Computed values

* Mg3Sn3Se2Te4 (space group C2/m), +2% uniaxial strain along [001]: optB88-vdW (remark: doubtful: the gap is so narrow that the bands may be crossed or inverted) calculated E_gap 0.12 eV